monoclinic HfO2 (No. 14), carbon interstitial, net spin 1 μB at charge +3 and 0 μB at charge +2, in a metastable form at charge +2 by HSE (remark: one charge is never the lowest (negative U); such values missed their lab check) → relaxation energy (charge +3, from the geometry of charge +2) 1.87 eV, Huang Rhys factor (charge +3, from the geometry of charge +2) 49, effective phonon energy (charge +3, along the +3/+2 configuration coordinate) 34 meV, relaxation energy (charge +2, from the geometry of charge +3) 1.86 eV, Huang Rhys factor (charge +2, from the geometry of charge +3) 44, effective phonon energy (charge +2, along the +3/+2 configuration coordinate) 39 meV